| crystal | symmetry | case | theory | remark | result |
|---|---|---|---|---|---|
| ReMoO6 | P4/nmm | - | DFT (PBE) | - | density of states within about 0.4 eV of the Fermi level 0.173 states/eV per atom |
| In3P2As | #119 | neutral Vac_{As} center, simulation box of 30 atoms | DFT (PBE) | doubtful: the moment doesn't fit the electron count, so bands are partly filled on this k-mesh | net spin moment of the cell 0.745 μB; largest spin moment on one atom 0.027 μB |